Calculations on tribarium silicate (Ba$_3$SiO$_5$) [I4/mcm, tetragonal] (gap: HSE06, wavelength: 589, thickness: 500) with r2SCAN with spin-orbit coupling, by independent particles and with the shift to HSE06's gap, where absorption reaches 1 per μm (remark: 0.54 eV above the gap) yield a photon energy at α = 1 × 10⁴ cm⁻¹ including spin-orbit coupling (SOC) of 5.52 eV.
Calculations on BiZn2VO6 [P-1] (gap: HSE06, wavelength: 589, thickness: 500) with r2SCAN with spin-orbit coupling, by independent particles and with the shift to HSE06's gap, where absorption reaches 1 per μm yield a photon energy at α = 1 × 10⁴ cm⁻¹ including spin-orbit coupling (SOC) of 4.05 eV.
With r2SCAN with spin-orbit coupling, by independent particles and with the shift to HSE06's gap, where absorption reaches 1 per μm, we obtain for ordered Mg$_{0.5}$Hg$_{0.5}$Te [R3m, rhombohedral] (gap: HSE06, wavelength: 589, thickness: 500) a photon energy at α = 1 × 10⁴ cm⁻¹ including spin-orbit coupling (SOC) of 0.88 eV.